DFT results

compound & case & functional & remark & bond dissociation energy at 0 K [eV] \\
\hline
dissociation of SiH$_{3}$F into SiH$_{3}$ and F in the gas phase & - & B2GP-PLYP-D3(BJ)//ωB97X-D3(BJ) & not checked against measurements & 6.40 \\
H atom loss from gas-phase CH$_{3}$CF=CH$_{2}$ to form CH$_{3}$CFCH & parent molecule: 2-fluoropropene & PBE0-D3(BJ)//ωB97X-D3(BJ) & not checked against measurements & 4.77 \\
gas-phase dissociation SiMe3(CH2Ph) → SiMe3 + CH2Ph & - & B2GP-PLYP-D3(BJ)//ωB97X-D3(BJ) & not checked against measurements; spin-contaminated & 3.55 \\
gas-phase dissociation HfCl3(OPh) → HfCl2(OPh) + Cl & - & ωB97M-V//ωB97X-D3(BJ) & not checked against measurements & 5.29 \\
gas-phase dissociation Hf(MeCp)2Me → Hf(MeCp)2 + CH3 & - & ωB97M-V//ωB97X-D3(BJ) & not checked against measurements; a ground state's spin is unsure & 3.37 \\
the gas-phase dissociation InCl(AsH3) → InCl + AsH3 & - & CCSD(T)//ωB97X-D3(BJ) & not checked against measurements & 0.12 \\
gas-phase dissociation SiCl2(NEt2) → SiCl2 + NEt2 & - & ωB97M-V//ωB97X-D3(BJ) & not checked against measurements & 2.09 \\
removal of CF$_{3}$ from gaseous Sb(CF$_{3}$)$_{2}$ to leave Sb(CF$_{3}$) & - & ωB97M-V//ωB97X-D3(BJ) & not checked against measurements & 2.24 \\
removal of OH from gaseous GaF(OH) to leave GaF & - & PBE0-D3(BJ)//ωB97X-D3(BJ) & not checked against measurements & 1.89 \\
gas-phase dissociation WOCl4(NHMe2) → WCl4(NHMe2) + O & - & B2GP-PLYP-D3(BJ)//ωB97X-D3(BJ) & not checked against measurements & 6.09 \\
gas-phase dissociation BF3(NCMe) → BF3 + MeCN & NCMe: acetonitrile & B2GP-PLYP-D3(BJ)//ωB97X-D3(BJ) & not checked against measurements & 0.29 \\
gas-phase dissociation SiH2(NHtBu)2 → SiH(NHtBu)2 + H & - & ωB97M-V//ωB97X-D3(BJ) & not checked against measurements & 4.02 \\
the gas-phase dissociation TaCl3(OH) → TaCl3 + OH & - & ωB97M-V//ωB97X-D3(BJ) & not checked against measurements; a ground state's spin is unsure; spin-contaminated & 4.81 \\
the gas-phase dissociation ZrCpCl3 → ZrCpCl2 + Cl & - & r2SCAN-D4//ωB97X-D3(BJ) & not checked against measurements & 4.75 \\
the gas-phase dissociation MnMe(CO) → MnMe + CO & - & B2GP-PLYP-D3(BJ)//ωB97X-D3(BJ) & not checked against measurements; spin-contaminated; a structure keeps a stray imaginary mode; a ground state's spin is unsure & 0.48 \\
gas-phase dissociation SiH2(iBu) → SiH(iBu) + H & - & r2SCAN-D4//ωB97X-D3(BJ) & not checked against measurements & 3.12 \\
reaction BrCl(g) → Br(g) + Cl(g) & - & B2GP-PLYP-D3(BJ)//ωB97X-D3(BJ) & not checked against measurements & 2.05 \\
dissociation of TiCl$_{3}$(NC$_{4}$H$_{8}$) into TiCl$_{2}$(NC$_{4}$H$_{8}$) and Cl in the gas phase & ligand: pyrrolidino & ωB97M-V//ωB97X-D3(BJ) & not checked against measurements & 3.99 \\
gas-phase dissociation SiH3(nPr) → SiH2(nPr) + H & - & r2SCAN-D4//ωB97X-D3(BJ) & not checked against measurements & 3.73 \\
gas-phase dissociation GeMe2Cl → GeMeCl + CH3 & - & r2SCAN-D4//ωB97X-D3(BJ) & not checked against measurements & 1.70 \\
the gas-phase dissociation SnO2 → SnO + O & - & r2SCAN-D4//ωB97X-D3(BJ) & not checked against measurements & 2.61 \\
gas-phase dissociation InMe(OSiH3) → InMe + SiH3O & - & r2SCAN-D4//ωB97X-D3(BJ) & not checked against measurements & 2.81 \\
gas-phase dissociation Ru(CO)2(CNMe) → Ru(CO)2 + CNMe & CNMe: methyl isocyanide & PBE0-D3(BJ)//ωB97X-D3(BJ) & not checked against measurements & 1.96 \\
gas-phase dissociation Se(NEtMe)(OH) → Se(OH) + NEtMe & - & r2SCAN-D4//ωB97X-D3(BJ) & not checked against measurements & 2.05 \\